With HSE06, we obtain for a Si atom (bonded to 2 O at 1.67 to 2.00 Å and 1 Si at 2.58 Å; 3.3 Å from the defect's centre; 2.6 Å into the amorphous SiO2 from the interface) at interstitial Hf (charge -2; 1.1 Å into the amorphous SiO2 from the interface) in a stack of m-phase HfO2(001) on an amorphous SiO2 layer (remark: one small model of the interface; includes a wider rearrangement of the stack; atoms move off their sites) a ground-state Si partial charge from intrinsic atomic orbitals of 0.44 e. With r²SCAN, we obtain for Te-alloyed polar Pca2₁ HfO2 with Te on 3.12% of cation sites (zero stress, single Hf31TeO64 SQS cell, homogeneous polarization switching with polar and spacer layers interchanged) (remark: not checked against measurements) a polarization switching barrier of 61.2 meV per formula unit, an energy of the switched state relative to the initial state, with the dopant sites unchanged of 0.0 meV per formula unit and a Psp (half the switching charge along c) of 49.9 μC/cm². Calculations on Sb single atom + V_Se(top) + V_Se(bottom), nearest pair, in free-standing 1T-PtSe2 monolayer (at its adsorption site) with r²SCAN+rVV10 yield a q_Bader(Sb) of 0.68 e, a Hirshfeld-partitioned spin magnetization on Sb of 0.15 μB, a net spin moment of 1 μB and a nearest-neighbour Sb–Pt distance of 2.61 Å. Calculations on an In atom (bonded to 6 O; 3.56 Å from the defect) at an O vacancy (charge +2; the missing O was bonded to 3 In and 1 Ga; nearest metals In at 2.0 Å, Ga at 2.2 Å, In at 2.4 Å, In at 2.8 Å and Zn at 3.5 Å) in low-density a-InGaZnO4 (ρ = 4.75 g/cm³) with LAK on r²SCAN geometries (remark: such values missed their lab check, which had only other elements; a learned potential made the glass) yield a nuclear quadrupole interaction constant C_Q(¹¹⁵In) of -259 MHz. Calculations on a single Ir adatom on Ir(110)-(1×2), with missing rows with r²SCAN+rVV10 yield an adatom–Ir bond length (shortest) at the lowest-barrier diffusion transition state of 2.39 Å, a hTS of the easiest hop (zero at the clean surface's outermost atom) of 0.04 Å, a Bader charge at the saddle point of the lowest-barrier hop of -0.01 e and a size of the adatom's Hirshfeld spin moment at the activated state of the easiest hop of 0.42 μB. With rev-vdW-DF2 with spin-orbit coupling, we obtain for a stack of MoS2, WS2 and MoS2 (bottom to top) in AbA CaC AcA stacking (sites lettered from the bottom, anions in capitals, strained to a common lattice) (remark: not checked against measurements) a fraction of the CBM state localized on layer 2 from the bottom of 42 % and a fraction of the CBM state localized on layer 3 from the bottom of 35 %. With r²SCAN+rVV10, we obtain for a surface Al atom (bonded to 3 N, and to F of the adsorbate; 0.1 Å above the adsorbate-free surface's top heavy atom) beside reacted HF (split into F (on Al) and H (on N)) on bare AlN(10-10) (coverage 1.08 per nm²) (remark: other products may be lower) a shortest Al–N bond length of 1.88 Å, a largest bond length d(Al–N) of 1.91 Å and an Al–F(ads) bond length of 1.67 Å. Calculations on the Ni_Cu defect 1.0 Å beneath the Al-terminated (001) surface of θ-CuAl2 with rev-vdW-DF2 yield a vertical position of Ni above the clean surface's outermost atoms of -1.09 Å, a Ni offset from the lattice site of 0.12 Å, a minimum Ni–Al interatomic distance of 2.42 Å, a minimum Ni–Cu interatomic distance of 2.43 Å, a q_Bader(Ni) of -2.78 e and a maximum atomic displacement d_max in the host of 0.13 Å. With r²SCAN+rVV10, we obtain for the reaction O-H* + Ru(tmm)(CO)3 → O-Ru(CO)3(tmm·H)* (Ru(tmm)(CO)3 = tricarbonyl(trimethylenemethane)ruthenium) at a full inhibitor layer of ethanol (bound by EtOH + OH* → C2H5O* + H2O; 5.4 per nm²) on amorphous Al2O3 with 7.2 OH per nm² (1.11 nm² cell) (remark: not checked against measurements; from a constrained structure, not a true saddle; one patch of a glass that a learned potential made; the slab has a lower form) a TS energy relative to separated reactants of 3.97 eV, an activation energy from the adsorbed state of 4.54 eV and a ΔETS, inhibited minus uninhibited surface, each at its best site of 3.50 eV. Calculations on the gas-phase dissociative electron attachment e⁻ + B(OiPr) → B + OiPr⁻ with PBE0-D3(BJ)//ωB97X-D3(BJ) (remark: not checked against measurements) yield a thermodynamic threshold (T = 0 K) of 4.58 eV. Calculations on neutral Ge–Sn bond hydrolysis in GeH3–SnH3 (GeSn cluster model) in water (adduct-free direct route in pure H₂O, 3 explicit waters in addition to the reactants) with B3LYP-D4/C-PCM (remark: this method missed its lab check) yield a free energy rise between the two structures that determine the ωB97M-V barrier (25 °C) of 134.1 kJ/mol. Calculations on slip by 1/2[1-10] on (111) in GaAs [F-43m] (in the shuffle set, with 10×10²⁰ free electrons per cm³) with r²SCAN (remark: not checked against measurements) yield an unstable stacking fault energy γ_usf with in-plane relaxation also allowed of 892 mJ/m² and a fraction of the full slip at which the generalized stacking fault energy peaks, also relaxed laterally of 0.5. Calculations on solid Co(C8H12)(C9H7) (C8H12 has SMILES CC1=C(C)C(C)=C1C, C9H7 has SMILES c1cc[c-]2cccc2c1) (molecular crystal, space group P21, 2 formula units per primitive cell) with rev-vdW-DF2 (remark: this method missed its lab check on differences between like compounds) yield a zero-point energy change on sublimation of -4.1 kJ/mol. With ωB97M-V//ωB97X-D3(BJ), we obtain for gaseous HfCl(NH2)⁻ (anion of: amidochlorohafnium) a ground-state spin multiplicity (2S + 1) of 2. Calculations on an O atom (bonded to 3 In and 1 Zn; to 2 In and 1 Zn without the defect; 2.61 Å from the defect) at interstitial H (charge -1; as H on metal; nearest metals In at 1.8 Å, Zn at 1.9 Å, Zn at 1.9 Å, Zn at 2.3 Å and Ga at 3.2 Å) in amorphous InGaZnO_x (In/Ga/Zn molar ratio 2/1/1) with r²SCAN (remark: such values missed their lab check; a learned potential made the glass; usually not the lowest form at this charge) yield an oxygen-17 quadrupolar coupling C_Q of -1.43 MHz and a quadrupolar asymmetry of 0.56. Calculations on a substrate-free layer, 1.95 nm thick, parallel to the (001) plane of tetragonal WSi2 [I4/mmm] (15-atomic-layer slab, Si-terminated on both sides, unrelaxed spacing of 1.29 Å to the subsurface W layer) with r²SCAN (remark: this method missed its lab check on elements' work functions) yield an electron work function of 4.60 eV. Calculations on substitutional Si on the Al sublattice at an anti-phase boundary on (110) in cubic RuAl [Pm-3m] (R = 1/2[1-11], after in-plane sliding away from the ideal structure) with r²SCAN yield a Bader charge on Si at the site closest to the fault plane of 0.49 e, a shortest interatomic distance from Si at the site adjacent to the fault plane (closest site) of 2.427 Å, a nearest-neighbor distance of Si far from the fault of 2.522 Å and a relaxation volume far from the fault of -2.2 Å³. Calculations on an O atom (bonded to 1 Ga and 2 Zn; 3.38 Å from the defect) at an O vacancy (charge +2; the missing O was bonded to 2 Ga and 1 Zn; nearest metals Zn at 2.6 Å, Ga at 2.9 Å, Ga at 3.0 Å, Ga at 3.1 Å and Ga at 3.2 Å) in a-Ga-Zn-O (cation ratio Ga:Zn = 2:1) with HSE06 on r²SCAN geometries (remark: such values missed their lab check; a learned potential made the glass) yield an oxygen-17 quadrupolar coupling C_Q of 4.89 MHz. Calculations on the aqueous Si(GeH3)2F-GeH3 + F⁻ reaction (Si–Ge cleavage, SiGe cluster model) (associative attack at 1 molar etchant, with 3 more water molecules included explicitly) with LC-ωPBE-D3(BJ)/SMD//B3LYP-D4 (remark: this method missed its lab check) yield a ΔG of the reactant complex vs. separated reactants (25 °C) of 36.7 kJ/mol, a relative free energy ΔG of the adduct IM1 at 25 °C (separated reactants taken as zero) of 18.1 kJ/mol, a G_rel(TS2) at 25 °C (Si–Ge bond rupture, isolated reactants = 0) of 67.0 kJ/mol, a G(INT2) − G(separated reactants) at 25 °C (bond broken, new group on the center) of 70.8 kJ/mol, a relative Gibbs energy of IM3 at 25 °C (bond broken, new group bound to the center, separated reactants = 0) of 74.0 kJ/mol and a ΔG(TS4) vs. separated reactants (H transfer, 25 °C) of 71.8 kJ/mol. With rev-vdW-DF2, we obtain for CO2 adsorbed on W(110) (remark: this method missed its lab check) an Ead (negative = bound) of -1.63 eV and an E_form (ref. H2O(g), CH4(g), H2(g)) of 0.36 eV. With RPBE//rev-vdW-DF2, we obtain for the surface step Mo(CH2CHCHCH2)2* + O* → Mo(CH2CHCHCH2)(CH2CHCCH2)* + OH* on the (110) face of molybdenum (remark: the barrier may be far too high, as the path may not begin at the reactant's lowest pose) an activation energy relative to the separately adsorbed reactants of 1.53 eV. Calculations on H interstitial at the (0001) I1 stacking fault in hexagonal InN [P63mc] (defect charge of +1) with r²SCAN yield a hydrogen Bader net charge at the most energetically favourable site within the fault of 0.23 e, a distance between hydrogen and its closest atom at the energetically most favorable site in the fault of 1.017 Å, a hydrogen Bader net charge away from the fault (bulk-like site) of 0.23 e and a nearest-neighbor distance of H far from the fault of 1.017 Å. With r²SCAN+rVV10, we obtain for rs-AlN doped with 4.17 cation% Ti and 4.17 anion% C (zero external stress, random alloy modelled by one Al46Ti2C2N46 SQS) an effective coordination number of carbon of 5.9 and an average bond length of C of 2.020 Å. Calculations on F⁺ fragment ion production via e⁻ + CoF(CO)2 → Co(CO)2 + F⁺ + 2e⁻ in the gas phase with ωB97M-V//ωB97X-D3(BJ) (remark: not checked against measurements; the double hybrid and the other functionals disagree) yield a thermodynamic threshold (T = 0 K) of 22.12 eV. Calculations on the reaction SiH4* → SiH3* + H* on Ni-terminated δ-Ni2Si(100) (axes b < a < c) with harmonic transition-state theory on optB88-vdW//rev-vdW-DF2 (remark: the same calculation in rev-vdW-DF2 missed its lab check on barriers) yield a 200 °C forward rate constant, log10(k/s⁻¹) of 12.2, a 300 °C forward rate constant, log10(k/s⁻¹) of 12.3, a 400 °C forward rate constant, log10(k/s⁻¹) of 12.4, a lg(k_rev/s⁻¹) at 300 °C, site-normalised, unit coverages of 10.0 and a log10 of the fraction of gas-phase collisions with the surface that lead to reaction at 300 °C of 0.0. With r²SCAN+rVV10, we obtain for the reaction O-SiMe3* + MgCp2 → O-Mg(C5H5)* + Si(C5H5)Me3 (inhibitor's displacement; following O-H* + SiMe3(NMe2) → O-SiMe3* + HNMe2; the grafted Si is bonded to one O of the surface) on α-cristobalite SiO2(101) with single silanols (one OH per surface Si) at 4.9 per nm² (surface supercell of 1.63 nm²) a change in activation energy on including ZPE, with the adsorbed state as the initial state of -0.05 eV, a ZPE correction to the apparent activation barrier, measured from the separated reactants of -0.05 eV, a ZPE shift of the initial-state adsorption energy (before reaction) of -0.01 eV and a zero-point vibrational contribution to the energy of reaction, from isolated reactants to isolated products of -0.01 eV. Calculations on La on Sn's site in alpha-SnO [P4/nmm] (with the pure elements as reservoirs) with r²SCAN+rVV10 with HSE06 band edges (remark: an unsure finite-size correction; not checked against measurements) yield a defect formation energy at mid-gap of -3.87 eV and a q minimizing the formation energy E_f(q) at EF = Eg/2 above the VBM of 1 e. With HSE06 on r²SCAN+rVV10 geometries, we obtain for silicon substituted on the zirconium site at the 180° domain wall on (010) in ferroelectric Pca2_1 ZrO2 (defect of charge 0 at (0, 0, 0) in paraelectric parent coordinates, one per 54 Å² of wall, tetragonal pattern unreversed, polar layers unshifted) (remark: not checked against measurements; the defect partly reverses its neighbours) an absolute domain-to-domain energy difference of the defect of 0.001 eV. With PBE0-D3(BJ), we obtain for gaseous [GaF3]2 a permanent dipole moment of 0.00 D, a HOMO energy level of -11.96 eV, a computed frontier orbital energy gap of 9.28 eV, a ZPE of 38.1 kJ/mol, an entropy at 298 K and standard pressure of 419 J/(mol K) and a harmonic IR peak position of the most intense band of 494 cm-1. With scalar-relativistic CCSD(T), we obtain for an isolated pair of neutral In and Hf atoms (lowest electronic state found, head-on collision, by centre-of-mass energy) (remark: not checked against measurements; lacks spin-orbit coupling, which matters here; less sure, as one determinant describes the pair poorly) a minimum internuclear distance at a collision energy of 1 eV of 2.190 Å, a minimum internuclear distance at a collision energy of 3 eV of 2.051 Å and a minimum internuclear distance at a collision energy of 10 eV of 1.807 Å. Calculations on an O atom (bonded to 1 In and 3 Zn; 3.58 Å from the defect) at an O vacancy holding one H (charge +1; as H on metal; the missing O was bonded to 2 In, 1 Ga and 1 Zn; nearest metals In at 2.1 Å, In at 2.3 Å, Ga at 2.3 Å, Zn at 3.0 Å and Zn at 3.4 Å) in amorphous InGaZnO_x (In/Ga/Zn molar ratio 2/1/3) with r²SCAN (remark: not checked against measurements; a learned potential made the glass; without the cell's charged background, about 0.2 eV higher per unit of positive charge; with the core hole its sign may differ) yield an O 1s binding energy shift in the initial-state approximation, relative to the O mean in the pristine film of 0.52 eV and an initial-state chemical shift of the O 1s XPS binding energy from the same atom's defect-free value of 0.03 eV. With r²SCAN + transition-state theory with a kT/h prefactor, we obtain for a regular Si-O bond near the interface of orthorhombic Hf0.5Zr0.5O2(100) on amorphous SiO2 (0.6 Å into the amorphous SiO2 from interface 1, total charge 0, reaction: Si-O + H2 → Si-H + H-O) (remark: one path at one site in one model; may include a change elsewhere in the stack; not checked against measurements) a lg(kf/s⁻¹), ZPE-corrected, at 125 °C of -23.7, a lg(kf/s⁻¹), ZPE-corrected, at 400 °C of -8.5, a decadic logarithm of the ZPVE-corrected rate constant of the reverse reaction in s⁻¹ at 125 °C of 6.7 and a decadic logarithm of the ZPVE-corrected rate constant of the reverse reaction in s⁻¹ at 400 °C of 9.4.